formula & symmetry & system & method & result \\
\hline
Ti2BN & P63/mmc & (10-18) surface & DFT-r2SCAN & surface energy γ 2.60 J/m^2 \\
InRh12Sb10Se13 & P1 & - & r2SCAN+rVV10 & rigidity modulus 70 GPa; modulus of elasticity in tension 178 GPa \\